DFT results

formula  space group  functional  E_form [eV atom⁻¹]
Cu2AsPO7  Cm  r²SCAN  -1.45
ScTiB4 (scandium titanium boride)  Immm  r²SCAN  -0.99
Tl3TbTm2Se6 (thallium terbium thulium selenide)  C2/m  r2SCAN+rVV10  -1.60
V2IrB2 (vanadium iridium boride)  Pnnm  r²SCAN  -0.75
Li2NiSiO4  Pc  r2SCAN+U  -2.37
C3H10N9NaO5  Pc  r2SCAN+rVV10  -0.45
intermetallic Pd6PtCu  P4/mmm  r²SCAN  -0.03
Y2Fe3Al9  Cmcm  r²SCAN  -0.37
La4Bi2SbN2  C2/m  r2SCAN+rVV10  -1.32
CsRbGeTe3  C2/m  r2SCAN+rVV10  -0.78
Pd3RhSe8  R-3m  r2SCAN+rVV10  -0.32
intermetallic CaZnIn5  P4/mmm  r²SCAN  -0.23